Computed values

Within r2SCAN+rVV10, Cs3TaS4 [Pnma] is found to have a mean Bader basin volume (Cs) of 38.5 Å³, a mean Bader basin volume (Ta) of 14.6 Å³ and a mean Bader basin volume (S) of 37.8 Å³.

ZnInGaBr$_4$ [P2$_1$/m] was studied in r2SCAN+rVV10, where its mean Bader basin volume (Zn) equals 13.0 Å³, its mean Bader basin volume (In) equals 30.5 Å³, its mean Bader basin volume (Ga) equals 24.6 Å³ and its mean Bader basin volume (Br) equals 36.3 Å³.

Within DFT (r2SCAN), CrMn$_4$Co$_{10}$Ge$_5$ [R$\bar{3}$m] is found to have a mean Bader basin volume (Cr) of 9.6 Å³, a mean Bader basin volume (Mn) of 10.0 Å³, a mean Bader basin volume (Co) of 11.4 Å³ and a mean Bader basin volume (Ge) of 13.2 Å³.

matlockite-type praseodymium oxychloride was studied in DFT (r2SCAN), where its mean Bader basin volume (Pr) equals 17.9 Å³, its mean Bader basin volume (O) equals 13.0 Å³ and its mean Bader basin volume (Cl) equals 26.5 Å³.

Within DFT (r2SCAN), hcp Rh [P63/mmc] is found to have a mean Bader basin volume (Rh) of 13.8 Å³.

Within DFT (r2SCAN), Sc$_3$Pd$_2$Zn$_3$ [P$\bar{6}$2m] is found to have a mean Bader basin volume (Sc) of 11.4 Å³, a mean Bader basin volume (Pd) of 23.9 Å³ and a mean Bader basin volume (Zn) of 20.7 Å³.

Within r2SCAN+U, CuPtAsO$_6$ [C2/c] is found to have a mean Bader basin volume (Cu) of 9.3 Å³, a mean Bader basin volume (Pt) of 11.9 Å³, a mean Bader basin volume (As) of 5.9 Å³ and a mean Bader basin volume (O) of 11.1 Å³.

Within r2SCAN+rVV10, GeIrS$_3$ [P2$_1$/m] is found to have a mean Bader basin volume (Ge) of 14.2 Å³, a mean Bader basin volume (Ir) of 15.4 Å³ and a mean Bader basin volume (S) of 21.3 Å³.

Within DFT (r2SCAN), Pt$_3$Cu$_4$Au [I4/mmm] is found to have a mean Bader basin volume (Pt) of 17.2 Å³, a mean Bader basin volume (Cu) of 10.2 Å³ and a mean Bader basin volume (Au) of 17.0 Å³.

Na3Er2BiS6 [C2/m] was studied in DFT (r2SCAN), where its mean Bader basin volume (Na) equals 9.4 Å³, its mean Bader basin volume (Er) equals 14.8 Å³, its mean Bader basin volume (Bi) equals 21.2 Å³ and its mean Bader basin volume (S) equals 32.3 Å³.

Within DFT (r2SCAN), Sr$_2$CuAu$_6$Si [R$\bar{3}$m] is found to have a mean Bader basin volume (Sr) of 20.4 Å³, a mean Bader basin volume (Cu) of 12.9 Å³, a mean Bader basin volume (Au) of 26.7 Å³ and a mean Bader basin volume (Si) of 9.9 Å³.

Within DFT (r2SCAN), HfMnZn$_{11}$ [C2/m] is found to have a mean Bader basin volume (Hf) of 16.7 Å³, a mean Bader basin volume (Mn) of 12.7 Å³ and a mean Bader basin volume (Zn) of 14.6 Å³.

Within DFT (r2SCAN), Y$_3$Au$_4$Ge$_4$ [Immm] is found to have a mean Bader basin volume (Y) of 15.8 Å³, a mean Bader basin volume (Au) of 22.9 Å³ and a mean Bader basin volume (Ge) of 20.5 Å³.

Ca$_3$MgPt$_3$ [Cmcm] was studied in DFT (r2SCAN), where its mean Bader basin volume (Ca) equals 14.3 Å³, its mean Bader basin volume (Mg) equals 8.1 Å³ and its mean Bader basin volume (Pt) equals 35.3 Å³.

Sc4W2Al3C3 [C2/c] was studied in DFT (r2SCAN), where its mean Bader basin volume (Sc) equals 10.6 Å³, its mean Bader basin volume (W) equals 18.4 Å³, its mean Bader basin volume (Al) equals 22.2 Å³ and its mean Bader basin volume (C) equals 13.1 Å³.

Within DFT (r2SCAN), Ni8PtP2 [Cm] is found to have a mean Bader basin volume (Ni) of 10.2 Å³, a mean Bader basin volume (Pt) of 17.2 Å³ and a mean Bader basin volume (P) of 12.4 Å³.